First-principles data

the gas-phase dissociative electron attachment e⁻ + SiBrI3 → SiI3 + Br⁻ | ωB97M-V//ωB97X-D3(BJ) (remark: not checked against measurements) | minimum energy thermochemically required for the reaction at 0 K: 0.33 eV
dissociative electron attachment to gas-phase SnF(NH2)2 producing SnF(NH2)⁻ and NH2 | CCSD(T)//ωB97X-D3(BJ) (remark: not checked against measurements) | minimum energy thermochemically required for the reaction at 0 K: 0.55 eV
gas-phase dissociative electron attachment e⁻ + SiF3(SMe) → SiF3⁻ + SMe | PBE0-D3(BJ)//ωB97X-D3(BJ) (remark: not checked against measurements) | minimum energy thermochemically required for the reaction at 0 K: 1.59 eV
the gas-phase dissociative ionization e⁻ + HfCl3(NiPr2) → HfCl3⁺ + NiPr2 + 2 e⁻ | B2GP-PLYP-D3(BJ)//ωB97X-D3(BJ) (remark: not checked against measurements) | minimum energy thermochemically required for the reaction at 0 K: 12.24 eV
dissociative electron capture by gaseous ScO(OH) to give Sc(OH)⁻ and atomic oxygen | r2SCAN-D4//ωB97X-D3(BJ) (remark: not checked against measurements) | minimum energy thermochemically required for the reaction at 0 K: 6.43 eV
gas-phase DEA reaction BH3(NH3) + e⁻ → BH2(NH3) + H⁻ | CCSD(T)//ωB97X-D3(BJ) (remark: not checked against measurements) | minimum energy thermochemically required for the reaction at 0 K: 3.60 eV
the gas-phase ion-pair formation e⁻ + CClBr2I → CClBrI⁺ + Br⁻ + e⁻ | B2GP-PLYP-D3(BJ)//ωB97X-D3(BJ) (remark: not checked against measurements) | minimum energy thermochemically required for the reaction at 0 K: 6.65 eV
gas-phase dissociative ionization e⁻ + CuCl(py) → Cu(py)⁺ + Cl + 2 e⁻, py: pyridine | r2SCAN-D4//ωB97X-D3(BJ) (remark: not checked against measurements) | minimum energy thermochemically required for the reaction at 0 K: 10.80 eV
gas-phase dissociative electron attachment e⁻ + GaCl(NEtMe) → Ga(NEtMe) + Cl⁻ | r2SCAN-D4//ωB97X-D3(BJ) (remark: not checked against measurements) | minimum energy thermochemically required for the reaction at 0 K: -0.90 eV
gas-phase ion-pair formation e⁻ + Fe(C2Me2)(CO)3 → Fe(CO)3⁻ + MeC≡CMe⁺ + e⁻, C2Me2: 2-butyne | B2GP-PLYP-D3(BJ)//ωB97X-D3(BJ) (remark: not checked against measurements; the double hybrid and the other functionals disagree; a ground state's spin is unsure; spin-contaminated) | minimum energy thermochemically required for the reaction at 0 K: 10.79 eV
the gas-phase dissociative electron attachment e⁻ + Ge(NH2) → Ge + NH2⁻ | PBE0-D3(BJ)//ωB97X-D3(BJ) (remark: not checked against measurements; an atom's spin-orbit lowering may be too small) | minimum energy thermochemically required for the reaction at 0 K: 3.06 eV
gas-phase dissociative ionization e⁻ + n-C3F7I → CF3CF2CFI⁺ + F + 2 e⁻, parent molecule: heptafluoro-1-iodopropane | B2GP-PLYP-D3(BJ)//ωB97X-D3(BJ) (remark: this method's mean absolute error is over its lab check's limit) | minimum energy thermochemically required for the reaction at 0 K: 13.21 eV
gas-phase ion-pair formation e⁻ + AlBr3(py) → AlBr3⁻ + pyridine⁺ + e⁻, py: pyridine | PBE0-D3(BJ)//ωB97X-D3(BJ) (remark: not checked against measurements) | minimum energy thermochemically required for the reaction at 0 K: 9.05 eV
the gas-phase dissociative ionization e⁻ + RuCp(SiH3)(CO)2 → RuCp(CO)2⁺ + SiH3 + 2 e⁻ | r2SCAN-D4//ωB97X-D3(BJ) (remark: not checked against measurements) | minimum energy thermochemically required for the reaction at 0 K: 10.01 eV
gas-phase ion-pair formation e⁻ + ZnEt2(NMe3) → ZnEt(NMe3)⁺ + C2H5⁻ + e⁻ | ωB97M-V//ωB97X-D3(BJ) (remark: not checked against measurements) | minimum energy thermochemically required for the reaction at 0 K: 7.80 eV
gas-phase dissociative electron attachment e⁻ + SnCp2 → SnCp + Cp⁻ | PBE0-D3(BJ)//ωB97X-D3(BJ) (remark: not checked against measurements) | minimum energy thermochemically required for the reaction at 0 K: 0.97 eV
gas-phase dissociative ionization e⁻ + SnH3(OMe) → SnH2(OMe)⁺ + H + 2 e⁻ | CCSD(T)//ωB97X-D3(BJ) (remark: not checked against measurements) | minimum energy thermochemically required for the reaction at 0 K: 10.45 eV
gas-phase DEA reaction HfClBr2 + e⁻ → HfClBr + Br⁻ | PBE0-D3(BJ)//ωB97X-D3(BJ) (remark: not checked against measurements) | minimum energy thermochemically required for the reaction at 0 K: 1.30 eV
the gas-phase ion-pair formation e⁻ + GaF2(OH) → GaF(OH)⁺ + F⁻ + e⁻ | PBE0-D3(BJ)//ωB97X-D3(BJ) (remark: not checked against measurements) | minimum energy thermochemically required for the reaction at 0 K: 10.35 eV
reaction SnCl3(OH)(g) + e⁻ → SnCl3⁺(g) + OH(g) + 2e⁻ | PBE0-D3(BJ)//ωB97X-D3(BJ) (remark: not checked against measurements) | minimum energy thermochemically required for the reaction at 0 K: 12.13 eV
the gas-phase dissociative electron attachment e⁻ + C3H8 → iPr⁻ + H, parent molecule: propane | B2GP-PLYP-D3(BJ)//ωB97X-D3(BJ) (remark: not checked against measurements) | minimum energy thermochemically required for the reaction at 0 K: 4.41 eV
gas-phase DEA reaction CrF3 + e⁻ → CrF2 + F⁻ | r2SCAN-D4//ωB97X-D3(BJ) (remark: not checked against measurements) | minimum energy thermochemically required for the reaction at 0 K: 1.57 eV
gas-phase electron-impact dissociative ionization PF2Cl + e⁻ → F⁺ + PFCl + 2e⁻ | r2SCAN-D4//ωB97X-D3(BJ) (remark: not checked against measurements) | minimum energy thermochemically required for the reaction at 0 K: 22.73 eV
the gas-phase dissociative ionization e⁻ + TiMeCl → TiCl + CH3⁺ + 2 e⁻ | B2GP-PLYP-D3(BJ)//ωB97X-D3(BJ) (remark: not checked against measurements) | minimum energy thermochemically required for the reaction at 0 K: 12.47 eV
gas-phase DEA reaction GeCl2(OH)2 + e⁻ → GeCl(OH)2 + Cl⁻ | ωB97M-V//ωB97X-D3(BJ) (remark: not checked against measurements) | minimum energy thermochemically required for the reaction at 0 K: 0.38 eV
gas-phase dissociative ionization e⁻ + HfCpF2 → HfF2 + Cp⁺ + 2 e⁻ | r2SCAN-D4//ωB97X-D3(BJ) (remark: not checked against measurements; the spin-orbit correction may lower a closed shell slightly too much) | minimum energy thermochemically required for the reaction at 0 K: 12.62 eV
gas-phase ion-pair formation e⁻ + HfCp2(OMe)2 → HfCp2(OMe)⁺ + OCH3⁻ + e⁻ | ωB97M-V//ωB97X-D3(BJ) (remark: not checked against measurements) | minimum energy thermochemically required for the reaction at 0 K: 8.24 eV
gas-phase dissociative electron attachment e⁻ + HfCl2(NMe2) → HfCl2⁻ + NMe2 | r2SCAN-D4//ωB97X-D3(BJ) (remark: not checked against measurements) | minimum energy thermochemically required for the reaction at 0 K: 2.92 eV
the gas-phase ion-pair formation e⁻ + Si(OH)(OMe)2 → Si(OMe)2⁺ + OH⁻ + e⁻ | ωB97M-V//ωB97X-D3(BJ) (remark: not checked against measurements) | minimum energy thermochemically required for the reaction at 0 K: 10.09 eV
gas-phase dissociative ionization e⁻ + Si(nPr)F3 → Si(nPr)F2 + F⁺ + 2 e⁻ | PBE0-D3(BJ)//ωB97X-D3(BJ) (remark: not checked against measurements) | minimum energy thermochemically required for the reaction at 0 K: 24.21 eV
gas-phase dissociative electron attachment e⁻ + ZnHMe → ZnMe + H⁻ | CCSD(T)//ωB97X-D3(BJ) (remark: not checked against measurements) | minimum energy thermochemically required for the reaction at 0 K: 2.69 eV
free-electron attachment to vapor-phase BCl2(NH3) releasing one chlorine atom and leaving BCl(NH3)⁻ as a loosely bound adduct of its fragments | r2SCAN-D4//ωB97X-D3(BJ) (remark: not checked against measurements) | minimum energy thermochemically required for the reaction at 0 K: 4.54 eV